Simulation summary

| formula | space group | system | method | remark | result |
|---|---|---|---|---|---|
| CrMn2Ir | Fm-3m, cubic | - | WC | doubtful | density of states N(E) averaged over approximately E_F ± 0.2 eV 0.681 states/eV per atom; ⟨v_F⟩ 2.327 10⁵ m/s; near-E_F spin polarization 32.00 %; maximum site-projected spin moment 3.361 μB |
| YSc2Pd3 | P4/mmm, tetragonal | -1.6% biaxial strain in the (001) plane | LAK | - | density of states N(E) averaged over approximately E_F ± 0.2 eV 0.593 states/eV per atom |
| Cs3Rb3Bi2 | P3m1, trigonal | - | LDA | - | density of states N(E) averaged over approximately E_F ± 0.2 eV 0.717 states/eV per atom |
| PrAgAl3 | I4mm | - | HSE06 | - | density of states N(E) averaged over approximately E_F ± 0.2 eV 0.228 states/eV per atom; near-E_F spin polarization -3.55 %; maximum site-projected spin moment 2.034 μB |